DFT results

r2SCAN+rVV10 predicts that the reaction Sr-O + NH3 → Sr-NH2 + H-O of one molecule with one Sr-O bond in SrTiO<sub>3</sub> in non-crystalline form (at one 2.41 Å bond picked for a low transition state, with the attacked Sr bonded to 7 O, and the leaving O to 2 Ti and 1 Sr at angles of 106° and 159° to the bond, before the molecule comes) (remark: a learned potential made the glass) has a net Bader charge of the strontium atom under attack of 1.64 e and a Bader charge on the leaving O atom of -1.26 e.